Simulation summary

With LAK on r²SCAN geometries, we obtain for a Ga atom (bonded to 4 O; to 5 O without the defect; 2.44 Å from the defect) at an O vacancy holding one H (charge +1; as H on metal; the missing O was bonded to 3 Ga and 1 Zn; nearest metals Ga at 2.1 Å, Zn at 2.2 Å, Ga at 2.4 Å, Ga at 2.5 Å and Ga at 3.1 Å) in reduced-density amorphous InGaZnO4 (ρ = 5.53 g cm⁻³) (remark: such values missed their lab check; a learned potential made the glass; the structure isn't a minimum in HSE06) a quadrupole coupling C_Q of ⁷¹Ga of -16.0 MHz.